r2SCAN run on low-density non-crystalline InGaZnO4 (mass density 4.75 g/cm³), O atom (of those within 4 Å) whose 1s level changes most at an O vacancy holding one H (charge -1; with two electrons trapped on metals) (remark: such values missed their lab check; a learned potential made the glass; most sites may ionize in a larger cell; some sites aren't minima in HSE06; some sites include a lasting rearrangement of the glass; most sites are probably less stable than at charge +1) finished: average absolute quadrupolar coupling constant C_Q of O-17, 3 sites bonded to 2 In, 1 Ga and 1 Zn = 2.53 MHz
ωB97M-V//r2SCAN+rVV10 run on α-AlF3(01-12) with one added AlF3 unit, reaction Al(PEt3)* + 3 F* → AlF3(PEt3)(g) at the added Al atom (originally bonded to 5 F), 1.92 nm² cell (remark: not checked against measurements; a state may be metastable) finished: desorption energy of the etching product = 2.80 eV
rev-vdW-DF2 run on clean Al(111), band of the Al-Cl stretch of Cl bonded to Al and Mo (3 modes per cell) at the reacting site after the step MoOCl4 → MoOCl3* + Cl*, supercell cross-section 1.1 nm² (remark: the product may have lower forms) finished: average length of the bonds undergoing the stretching vibration = 2.342 angstrom
rev-vdW-DF2 with HSE06 band edges run on GaAlSb2 (P-4m2), interstitial Cu, an ordered alloy, with the pure elements as reservoirs (remark: a lower state may be missing; not checked against measurements) finished: formation energy with the Fermi level at midgap = 1.29 eV, stable charge state q at midgap EF = 1 e
harmonic transition-state theory on RPBE//rev-vdW-DF2 run on the reaction NiCl2* → NiCl* + Cl* on Ni/Si-terminated NiSi(111) precovered with 5.2 CH3 per nm², 1.16 nm² cell (remark: the layer rearranges into a higher form than its reference, and a lower one may exist; it may split as it lands; the barrier may be too high, as the path starts above the reactants' lowest state) finished: log10 k_fwd (s⁻¹) at 200 °C = 7.4, log10 k_fwd (s⁻¹) at 300 °C = 8.3, log10 k_fwd (s⁻¹) at 400 °C = 8.9
r2SCAN+rVV10 run on vitreous TiSi2O6, reaction Si-O + NH3 → Si-NH2 + H-O of one molecule with one Si-O bond, for cleavage of one 1.61 Å bond chosen for its low final-state energy, with attack on Si bound to 4 O and the leaving O bridging 1 Si and 1 Ti at 159° (remark: a learned potential made the glass; other bonds change too; the highest of 3 saddles; rough, as the saddle's unstable mode wasn't resolved; includes a lasting rearrangement of the glass) finished: ΔZPE‡ relative to the separated gas molecule and glass host = 0.03 eV
LC-ωPBE-D3(BJ)/SMD//B3LYP-D4 run on Si-H bond oxidation by H2O2 with F⁻ ions in aqueous solution, SiH2(GeH3)-H cluster model of SiGe, 3 extra explicit H2O, preassociated etchant at 1 mol/L, multistep oxidation (remark: this method missed its lab check) finished: Δ‡G at 25 °C (greatest increase from the reactants or any preceding local minimum) = 152.5 kJ/mol, log10 of the per-bond transition state theory rate in s⁻¹ at 25 °C with 1 M preformed etchant complex = -13.9
r2SCAN run on molybdenum monophosphide (P-6m2), gold impurity atoms dissolved, rich limits from the elemental reference phases or the onset of spontaneous vacancy formation, neglecting secondary compound phases (remark: this method missed its lab check) finished: activation energy for P-vacancy-mediated diffusion at equilibrium under Mo-rich conditions, referenced to the most stable site = 3.47 eV, Q (V_P mechanism, equilibrium, P-rich, from the most stable site) = 6.24 eV
HSE06 run on 4H-carborundum, magnesium-aluminum pair (Mg_Si–Al_Si), 4H polytype, charge 0, spin 3/2, on the hexagonal site of Si and the quasi-cubic site of Si, about Cs symmetry, nucleus: C with 3 Si at 1.86 Å and 1 Mg at 2.13 Å, 3.42 Å from the atom with the most spin, mean of 2 alike finished: ¹³C hyperfine A-tensor eigenvalue closest to zero = -0.36 MHz, principal ¹³C hyperfine coupling constant of intermediate magnitude = -0.85 MHz, ¹³C hyperfine principal value Azz (largest in magnitude) = 40.9 MHz, core spin-polarisation contribution to the ¹³C Fermi contact term = -16.8 MHz
r2SCAN on HSE06 geometries run on h-boron nitride (P63/mmc), vacancy-oxygen pair (Vac_B–O_N), at the measured lattice, charge 0, spin 1, about C2v symmetry, nucleus: N with 3 B at 1.44 to 1.46 Å, 2.37 Å from the atom with the most spin, mean of 2 alike finished: e²Qq/h (¹⁴N) = 0.39 MHz, ∫(ρ↑ − ρ↓) dV over the atom's Voronoi cell = 0.048 electrons
harmonic transition-state theory on optB88-vdW//rev-vdW-DF2 run on reaction ZrF2* + H* → ZrF* + HF* on Al-terminated D023-ZrAl3(110) (remark: the same calculation in rev-vdW-DF2 missed its lab check on barriers; the saddle is only one stage's, and another may be higher; DFT didn't follow the whole path) finished: log10(kf/s⁻¹) at 200 °C, per site at unit coverages = -11.6, log10(kf/s⁻¹) at 300 °C, per site at unit coverages = -7.1, log10(kf/s⁻¹) at 400 °C, per site at unit coverages = -4.0, 300 °C reverse rate constant per site at unit coverages, log10(k/s⁻¹) = 10.9
DD-PBE0 on HSE06 geometries run on aluminium nitride, vacancy-hafnium pair (Vac_Al–Hf_Al), charge +1, spin 3/2, about Cs symmetry, nucleus: Al with 4 N at 1.87 to 1.88 Å, 1.88 Å from the atom with the most spin, mean of 2 alike (remark: the ground state is unsure; the isotropic part lacks core polarization) finished: isotropic hyperfine parameter a for ²⁷Al = -9.67 MHz, ²⁷Al dipolar hyperfine coupling b (A∥ = a_iso + 2b) = 0.36 MHz
transition-state theory on r2SCAN+rVV10 run on bare tetragonal W2N(001), of the β-Mo2N type, etch step *NH + HCl(g) → Cl (on 2 W) + *NH-H (HCl splitting its H-Cl bond; once the site has reacted with 1 HCl), 1.46 nm^2 surface supercell (remark: not checked against measurements; a barrierless path may exist; a higher saddle may lie on the way; a lower path may exist; its electronic state is in doubt; the reference surface relaxed to a lower form; the saddle covers only a later part of the step; the surface is metastable, as it has a lower form) finished: log10 of the rate constant of crossing the barrier in s⁻¹ from the start of the path, 25 °C = -13.6, log10 of the rate constant of crossing the barrier in s⁻¹ from the start of the path, 250 °C = -2.1, log10 of the rate constant of crossing the barrier in s⁻¹ from the start of the path, 600 °C = 4.0
RPBE//r2SCAN+rVV10 run on I-covered Ru(0001) at a coverage of 4.0 I atoms/nm², starting from the clean surface, reaction I(g) → I(surface), 0.76 nm^2 surface supercell (remark: r2SCAN+rVV10 missed its lab check) finished: coverage-averaged reaction energy, 0 → this coverage = -2.85 eV
DD-r2SCAN run on alpha-quartz silicon(IV) oxide (P3221), lithium-magnesium pair (Li_i–Mg_Si), spin-polarized, total moment 2 μB at charge state +1 and 1 μB at charge state 0 (remark: the spin is unsure; such values missed their lab check) finished: vertical PL energy, conduction band electron captured by the defect at q = +1 = 6.03 eV, Franck-Condon photoionization energy for electron release from charge 0 = 9.16 eV, vertical emission energy for recombination of a valence band hole with the defect in charge state 0 = 1.42 eV, vertical absorption energy for exciting a valence band electron to the defect at charge +1 = 4.55 eV
HSE06 (partly with r2SCAN force constants) + T-matrix and Boltzmann transport run on elemental silicon, substitutional selenium dopant (Se_Si), neutral, defect concentration 1 × 10²⁰ cm⁻³ (remark: the same calculation in r2SCAN missed its lab check; rough, as its electronic state depends on the k-points; the force constants are rough) finished: mean phonon-defect scattering rate at 1 THz (mass perturbation only) = 0.093 ns⁻¹, mean phonon-defect scattering rate at 1.5 THz (mass perturbation only) = 0.57 ns⁻¹, mean phonon-defect scattering rate at 2 THz (mass perturbation only) = 2.5 ns⁻¹, mean phonon-defect scattering rate at 3 THz (mass perturbation only) = 57 ns⁻¹, mean phonon-defect scattering rate at 4 THz (mass perturbation only) = 87 ns⁻¹, mean phonon-defect scattering rate at 6 THz (mass perturbation only) = 43 ns⁻¹